| compound | system | method | remark | result |
|---|---|---|---|---|
| an O vacancy with added S near the interface of amorphous HfO2 on amorphous In2O3 | 2.0 Å into the amorphous HfO2 from interface 1 | HSE | one site in one model; this method missed its lab check | isotropic S-33 hyperfine coupling of the atom with the most spin (charge state +3) 52.5 MHz |
| gas-phase reaction Al(dmap)Cl2 → AlCl2 + dmap | dmap: 1-dimethylamino-2-propoxide | r²SCAN-D4//PBE0-D3(BJ) | not checked against measurements | reaction enthalpy at 298 K 551.4 kJ/mol |